Calculated properties

Formula  Space group  System  Method  Remark  A$_{iso}$(⁷⁵As) [MHz]  ⁷⁵As anisotropic HFCC (A∥ − A$_{iso}$)/2 [MHz]
zinc-blende gallium arsenide  No. 216  Ga vacancy, charge -1, spin 1, about C3v symmetry, nucleus: As with 4 Ga at 2.45 to 2.47 Å, 4.12 Å from the atom with the most spin, mean of 3 alike  DD-PBE0 on HSE06 geometries  probably depends on the cell's size; the isotropic part lacks core polarization  4.01  5.92